Calculated properties

Q: What does AM05 give for SnSi2 (I4/mmm, no. 139)?
A: The density of states within about 0.2 eV of the Fermi level is 0.455 states/eV per atom and the mean Fermi velocity is 12.55 10⁵ m/s.

Task: estimate the revPBE result for Ag3Ge (Pm-3m, no. 221).
Answer: density of states within about 0.2 eV of the Fermi level 0.337 states/eV per atom and mean Fermi velocity 10.05 10⁵ m/s

Q: What does DFT (PBEsol) give for WMo3 (Pmma, no. 51) (under uniaxial strain of +2.4% in the [001] direction)?
A: The density of states within about 0.2 eV of the Fermi level is 0.587 states/eV per atom, the energy relative to the unstrained cell is 8.390 meV/atom and the uniaxial stress, positive in tension is 7.879 GPa.

Q: What does DFT (r2SCAN) give for Ta2Nb3P5 (R-3m, no. 166)?
A: The density of states within about 0.2 eV of the Fermi level is 0.663 states/eV per atom.

Q: What does DFT (PBEsol) give for KSrFe4As4 (C2/m, no. 12) (under uniaxial strain of +1% in the [001] direction)?
A: The density of states within about 0.2 eV of the Fermi level is 0.797 states/eV per atom.

Task: estimate the AM05 result for TiMoN2 (R-3m, no. 166).
Answer: density of states within about 0.2 eV of the Fermi level 0.557 states/eV per atom and mean Fermi velocity 5.356 10⁵ m/s

Task: estimate the LAK result for Zr5C2O3 (R-3m, no. 166) (fixed Zr5C2N3 cell).
Answer: density of states within about 0.2 eV of the Fermi level 0.390 states/eV per atom

Task: estimate the LDA (VWN) result for TiAgCoAl (Pmmm, no. 47) (fixed TiRhCoAl cell).
Answer: density of states within about 0.2 eV of the Fermi level 0.902 states/eV per atom, mean Fermi velocity 3.067 10⁵ m/s and largest spin moment on one atom 0.000 μB

Task: estimate the DFT (LDA) result for MoNiCu (P3m1, no. 156).
Answer: density of states within about 0.2 eV of the Fermi level 1.135 states/eV per atom and mean Fermi velocity 3.716 10⁵ m/s

Q: What does DFT (PBEsol) give for PtRu3 (R-3m, no. 166) (-4.5% strain along [1-100], no Poisson relaxation)?
A: The density of states within about 0.2 eV of the Fermi level is 0.963 states/eV per atom, the mean Fermi velocity is 5.334 10⁵ m/s, the energy relative to the unstrained cell is 62.47 meV/atom and the uniaxial stress, positive in tension is -34.21 GPa.

Q: What does DFT (r2SCAN) give for Ti6BSi2 (P-62m) (+0.8% biaxial strain in the (0001) plane)?
A: The density of states within about 0.2 eV of the Fermi level is 0.564 states/eV per atom, the energy relative to the unstrained cell is 1.788 meV/atom and the mean in-plane stress, positive in tension is 2.466 GPa.

Task: estimate the DFT (PBEsol) result for VSi3 (Pm-3n).
Answer: density of states within about 0.2 eV of the Fermi level 0.591 states/eV per atom, spin polarisation near the Fermi level -55.96 % and largest spin moment on one atom 1.001 μB

Task: estimate the vdW-DF-cx result for Ca2Zr2Se3Te3 (Amm2).
Answer: density of states within about 0.2 eV of the Fermi level 0.194 states/eV per atom

Q: What does PBE+rVV10L give for an isolated sheet of WReS4 (uniaxial strain of +1% in the sheet plane, transverse to the shortest primitive vector)?
A: The density of states within about 0.2 eV of the Fermi level is 0.442 states/eV per atom.

Q: What does rev-vdW-DF2 give for Li2Zn (R3m, no. 160) (fixed Li2Ag cell)?
A: The density of states within about 0.2 eV of the Fermi level is 0.413 states/eV per atom and the mean Fermi velocity is 7.803 10⁵ m/s.

Q: What does PW91 give for W2N (P-31m, no. 162) ((0001) plane strained biaxially by +2%)?
A: The density of states within about 0.2 eV of the Fermi level is 0.458 states/eV per atom.